[MS2] alpha-cristobalite SiO2 (P41212), (100) surface, 7.4 Å film: ionization potential = 8.1 eV [observed: SiO2 (amorphous): ionisation energy = 9.4 eV]
[MACE-MPA-0 (machine-learned potential)] Cs₂Y₂Hg₂SeS₅ (Amm2, No. 38): Hill-averaged shear modulus G_H = 14.43 GPa, Young's modulus (Voigt–Reuss–Hill average) = 36.60 GPa, maximum zone-centre phonon frequency ω_max of the modelled cell = 308.6 cm^-1, ΔE_mix vs. Cmcm CsYHgSe₃ and Cmcm CsYHgS₃ = 0.266 meV atom⁻¹, VRH Poisson's ratio = 0.268, longitudinal acoustic velocity (polycrystalline average) = 3.053 km s⁻¹
[PBEsol] scandium orthoaluminate (ScAlO₃) (C2/m, No. 12), (100) face, thickness t = 6.2 Å: surface energy γ = 0.6 J/m²
[HSE06] Na₂TaNbO₆ (C2, No. 5): computed widest gap in the density of states around E_F = 5.427 eV, computed E_LUMO − E_HOMO = 5.427 eV
[PBEsol] Cd2PI (P3m1), (11-20) surface, 6.5 Å film: ionization potential = 5.4 eV
[PBEsol] PbSnSSe (R3m, No. 160): formation energy = -0.5 eV per atom
[revPBE+D3(BJ)] 6H-cadmium diiodide (P3̄m1, No. 164), nanosheet, thickness of 3 layers: E_vac − E_CBM = 3.7 eV
[PW91] Nb₂RhGa (110) surface (Pmmm, No. 47), thickness t = 9.3 Å: average DOS within approximately ±0.2 eV of the Fermi level = 0.703 states/eV per atom